{"compound": "SiSiSi adsorbed on Ir(111)", "method": "rev-vdW-DF2", "remark": "an adsorbate's atoms are at most weakly bonded to each other; some starts fell apart, so it may be short-lived", "shortest Si–Ir bond length between adsorbate and surface [Å]": 2.36, "Si-Si bond length of the adsorbed species [Å]": 2.86}